orthorhombic RbCoRhF6 (Imma) by r²SCAN → largest local spin magnetic moment μ_spin 2.750 Bohr magnetons
ZrO2 (P42/nmc), +1.12% shear strain between [110] and [001] by GGA-PBEsol → effective mass of electrons 0.77 mₑ